formula; case; method; remark; ¹⁷O quadrupole coupling constant (C_Q) [MHz]
amorphous InGaZnO4 quenched at 270 K/ps; O atom (bonded to 4 Zn at 1.89 to 2.10 Å), undefected host, quenched structure no. 6; r2SCAN with semicore states; "such values missed their lab check; a learned potential made the glass"; -1.60